Simulation summary

[GAM] monoclinic Sc2Se3 (space group C2/m): lowest zone-center optical phonon frequency (negative if imaginary) = 53.42 cm^-1
[DFT-HSE06] monoclinic ScPt2Si2 (space group C2/m) (remark: without LO-TO splitting): highest Γ-point phonon frequency = 458 cm^-1
[DFT-HSE06] Ac2YTl3Te6 (space group C2/m): volume per atom = 38.8 Å³/atom
[PET-MAD-S 1.6+D3(BJ) (machine-learned potential)] orthorhombic K4SiGeP4 (space group I222), under uniaxial strain of +1% in the [001] direction: strain energy per atom = 0.418 meV per atom, σ (uniaxial, tension positive) = 0.473 GPa
[r²SCAN+rVV10+SOC] PbHg2ZnS4 (space group I-42m): volume per atom = 25.4 Å³/atom
[DFT-PBEsol] triclinic AgMgBO3 (space group P-1): theoretical direct band gap = 1.606 eV
[PBEsol+DMFT] CoAs (space group Pnma): maximum long-time d-shell magnetic moment in the paramagnetic phase = 0.149 μ_B, maximum instantaneous local moment of a d shell = 1.371 μ_B, mass enhancement m*/m = 1.341
[DFT-r2SCAN] Sr2ZnTe2F2 (space group P-4m2): lowest zone-center optical phonon frequency (negative if imaginary) = 64.20 cm^-1, orientationally averaged electronic relative permittivity εr,∞ = 5.146, directionally averaged long-wavelength refractive index = 2.268
[DFT-r2SCAN] rhombohedral B5Bi2As2Sb (space group R3m) (remark: without LO-TO splitting): highest Γ-point phonon frequency = 666 cm^-1
[HLE16] rhombohedral CdSiF6 (space group R-3): orientationally averaged electronic relative permittivity εr,∞ = 1.857, directionally averaged long-wavelength refractive index = 1.363, birefringence Δn (ne − no) = 0.007
[DFT-HSE06] MgHfPtZn (space group F-43m), +1.5% biaxial strain in the (001) plane: lowest zone-center optical phonon frequency (negative if imaginary) = 88.73 cm^-1
[vdW-DF-cx] trigonal YScAlN3 (space group P3m1): theoretical direct band gap = 1.432 eV